Computed values

We ran HSE06 ΔSCF on r2SCAN+rVV10 geometries on an N atom (in a molecule with no bond to the surface; bonded to 2 C and Zr; one of 3 alike) of intact adsorbed ZrCp(NMe2)3 on a-SiO$_{2}$ with OH coverage of 4.1 nm⁻² (coverage 0.69 per nm²) (remark: its lab check passed, but had no case like this; one small patch, and a learned potential made the glass; the surface is metastable, as it has a lower form; at best metastable, as a reacted form is lower) and found that its core-level N 1s binding energy (from the vacuum level of the adsorbate-free surface, calibrated to one measured line) is 403.46 eV.
We ran HSE06 ΔSCF on r2SCAN+rVV10 geometries on a surface N atom (bonded to 2 Si, and to Al of the adsorbate; 0.3 Å below the adsorbate-free surface's top heavy atom) beside intact adsorbed AlMe2Cl on bare β-Si3N4(0001) (coverage 0.67 per nm²) (remark: its lab check passed, but had no case like this; the surface is metastable, as it has a lower form; at best metastable, as a reacted form is lower) and found that its core-level N 1s binding energy (from the vacuum level of the adsorbate-free surface, calibrated to one measured line) is 403.05 eV and its core-level N 1s binding-energy shift (relative to the substrate's own line) is 0.39 eV.
When an N atom (bonded to 2 C and Hf; one of 2 alike) of intact adsorbed Hf(NMe2)4 on clean (-111)-oriented monoclinic HfO$_{2}$ surface (coverage 0.76 per nm²) is calculated with HSE06 ΔSCF on r2SCAN+rVV10 geometries (remark: its lab check passed, but had no case like this), the core-level N 1s binding energy (from the vacuum level of the adsorbate-free surface, calibrated to one measured line) is 402.36 eV.